First-principles data

r2SCAN gives BaZn2V2O8(10-11) (space group P-3, #147) (terminated by O over Zn, from the bulk band edges) an E_vac − E_CBM of 3.02 eV.
r²SCAN+rVV10 predicts that As2TeSe2(100) (space group C2/m, #12) (terminated by Te over As, from the bulk band edges) has an ionisation energy of 4.99 eV.
r²SCAN+rVV10 with HSE06 band edges predicts that indium on the bismuth site in Ba2BiInSe5 (space group Cmc21, #36) (in the growth that favours it most) (remark: further charges may be stable) has a defect formation energy E^f for a mid-gap Fermi level of 0.27 eV.
r²SCAN+rVV10 with HSE06 band edges predicts that a substitutional bromine impurity at the selenium site in Sb4(P2Se6)3 (space group P21/c, #14) (site 4e at 0.43 0.14 0.38, in the growth that favours it most) has a defect formation energy E^f for a mid-gap Fermi level of 0.89 eV.
r²SCAN+rVV10 predicts that Sr5CaTe6(131) (space group C2/m, #12) (terminated by Sr5CaTe6 over Sr5CaTe6, from the bulk band edges) has an E_vac − E_CBM of 2.63 eV.
r²SCAN with HSE06 band edges gives a substitutional chlorine impurity at the oxygen site in monocalcium aluminate (space group P21/m, #11) (site 2e at 0.04 0.25 0.7, in the growth that favours it most) (remark: further charges may be stable) a formation energy E_f of the defect with charge +1 for a Fermi level at the top of the valence band of -0.97 eV.
r²SCAN with HSE06 band edges predicts that S on Zn's site in wurtzite ZnS (space group P63mc) has an E(−/2−) - E_VBM of 2.16 eV and an E_CBM - E(−/2−) of 1.27 eV.
r2SCAN predicts that a vacancy–silicon defect pair (v_La–Si_La) in hexagonal lanthanum oxide (space group P-3m1, #164) (remark: the host may rearrange around Si_La–v_La(+1); Si_La–v_La can rearrange into a lower defect; the host may rearrange around v_La(0)) has a binding energy of the complex (Si_La (q = +1) + v_La (q = 0) ⇌ (Si_La-v_La) (q = +1), energy released on pairing) of 0.61 eV.
r²SCAN+rVV10 predicts that InSiTe3(0001) (space group P-31m, #162) (terminated by 3 Te over Si) has a shift of the outer Te atoms toward the vacuum, relative to the slab midplane of 0.00 Å.
r2SCAN predicts that a self-trapped hole (STH) in yttrium carbonate (space group I213, #199) has a polaron stabilization energy of 1.45 eV, an energy level above the valence band maximum of 3.47 eV, a lattice deformation energy of 2.02 eV and a hopping energy barrier E_hop of 0.47 eV.
HSE06 gives Ca4SiN4(10-1) (space group P21/c, #14) (terminated by Ca over Ca and 2 N, from the bulk band edges) an E_vac − E_CBM of 0.55 eV.
r²SCAN with HSE06 band edges predicts that Cr on Sc's site in Sc4In2O9 (space group P-3c1) (site 4d at 1/3 2/3 0.31) has an emission FWHM at 300 K for electron capture in charge state +1 of 0.68 eV.
r²SCAN+rVV10 predicts that a statistically disordered mixed crystal of MgSe0.756S0.244 (space group F-43m, #216) has an average volume per atom of 25.1 Å³ per atom.
r2SCAN predicts that SrZn2N2(10-11) (space group P-3m1, #164) (terminated by Zn over N) has a direction-averaged surface stress (tensile positive) of 1.8 N/m.
HSE06 gives Ca on Ga's site next to F on N's site in wurtzite GaN (space group P63mc) a binding energy of the complex (Ca_Ga (q = -1) + F_N (q = +2) ⇌ (Ca_Ga-F_N) (q = +1), energy released on pairing) of 1.91 eV and a binding energy of the complex (Ca_Ga (q = -1) + F_N (q = 0) ⇌ (Ca_Ga-F_N) (q = -1), energy released on pairing) of 1.05 eV.
r²SCAN+rVV10 with HSE06 band edges predicts that P on In's site in zinc-blende InAs (space group F-43m) (in the growth that favours it most) (remark: further charges may be stable) has a defect formation energy E^f for a mid-gap Fermi level of 1.26 eV.